DFT results

Compound & Case & Theory & Shortest bond from adsorbate N to surface Ir [Å] & Longest N-H bond length within the adsorbate [Å] \\
\hline
NH3 adsorbed on Ir(211) precovered with 1.6 (EtCp) per nm² & 1.82 nm² cell & rev-vdW-DF2 & 2.15 & 1.03 \\